When a Cl atom (in a molecule with no bond to the surface; bonded to Si; accepting an H bond from O; one of 3 alike) of intact adsorbed Si(nPr)Cl3 on amorphous SiO₂ bearing 4.1 OH groups per square nanometer (adsorption density 0.69 nm⁻²) is calculated with r2SCAN on r2SCAN+rVV10 geometries (remark: one small patch, and a learned potential made the glass; the surface is metastable, as it has a lower form), the ground-state Bader charge of Cl is -0.74 e, the Bader atomic charge q(Cl) in the core-hole final state, hole charge counted is 0.02 e, the increase in the adsorbate's Bader electron population with the core hole (an overestimate of the charge transfer) is 0.06 and the initial-state Cl 2p3/2 CLS range over like atoms (max − min) is 0.32 eV.